N<sub>2</sub>O/Ni(111) adsorption system by r2SCAN+rVV10//rev-vdW-DF2 (remark: the same calculation in rev-vdW-DF2 missed its lab check on binding energies) => harmonic free energy of adsorption at 10 Pa (200 °C) 0.22 eV, harmonic free energy of adsorption at 10 Pa (300 °C) 0.47 eV, harmonic free energy of adsorption at 10 Pa (400 °C) 0.72 eV